With r²SCAN, we obtain for hexagonal Cu9Mn3Ce2P7 (P-6) a plasma frequency of 0.98 eV, a rms Fermi velocity of 2.55 ×10⁵ m/s, a resistivity times mean free path of 137 ×10⁻¹⁶ Ω m², a lowest plasma frequency of 0.68 eV, a highest plasma frequency of 1.40 eV and a resistivity times mean free path along best axis of 70.1 ×10⁻¹⁶ Ω m².
Calculations on orthorhombic SnMo2Ti (Ama2) with r²SCAN yield a plasma frequency of 2.09 eV, a rms Fermi velocity of 2.73 ×10⁵ m/s, a resistivity times mean free path of 33.0 ×10⁻¹⁶ Ω m², a lowest plasma frequency of 1.81 eV, a highest plasma frequency of 2.47 eV and a resistivity times mean free path along best axis of 25.3 ×10⁻¹⁶ Ω m².